compound	symmetry	system	theory	remark	result
monoclinic Pd<sub>7</sub>Sc<sub>3</sub>	C2/m	-	r²SCAN+SOC	doubtful: it includes the strain energy of another functional's geometry	formation energy -0.92 eV per atom
WMo3S4Te4	Pmm2	neutral Mo-on-Te antisite (next to 3 Mo), 24-atom cell	rVV10	-	net spin moment of the cell 2 μB; largest spin moment on one atom 1.335 μB
tetragonal Fe<sub>4</sub>ZrCaSi<sub>4</sub>	P4/mmm	-	PBEsol	-	lattice constant a 3.858 Å; lattice constant c 9.471 Å
tetragonal Nb<sub>2</sub>Ti<sub>2</sub>CN<sub>3</sub>	P4/mmm	-	r²SCAN+D3(BJ)-ATM	-	density of states within about 0.4 eV of the Fermi level 0.426 states/eV per atom
monoclinic AuPd<sub>3</sub>Te<sub>8</sub>	C2/m	-	r2SCAN	-	lattice constant a 10.46 Å; lattice constant b 8.185 Å; lattice constant c 8.878 Å
trigonal Ta<sub>2</sub>Hf<sub>3</sub>S<sub>5</sub>Se<sub>5</sub>	P3m1	-	rVV10	-	density of states within about 0.4 eV of the Fermi level 0.345 states/eV per atom
tetragonal NiPt<sub>2</sub>Fe<sub>3</sub>	P4/mmm	-	PET-OMat-S (machine-learned potential)	-	lowest optical phonon at the zone centre (negative if imaginary) 64.88 cm⁻¹
tetragonal PdMn<sub>7</sub>N<sub>2</sub>	P4/mmm	-	r2SCAN	-	lattice constant a 3.989 Å; lattice constant c 8.005 Å
tetragonal VTa<sub>8</sub>(100) surface	I4/mmm	9.7 Å thick film	r2SCAN	-	density of states within about 0.2 eV of the Fermi level 0.823 states/eV per atom
triclinic ScSe<sub>2</sub>	P-1	freestanding sheet, layer count 3	r²SCAN+D3(BJ)	doubtful	electron effective mass 1.31 electron masses
monoclinic Cr<sub>2</sub>FeSe<sub>4</sub>(110) surface	C2/m	6.8 Å thick film	MACE-MPA-0 (machine-learned potential)	-	surface energy 0.52 J/m²
niobium gallium carbide MAX phase(11-20) surface	P6<sub>3</sub>/mmc	7.8 Å thick film	optPBE-vdW	-	calculated band gap 0.00 eV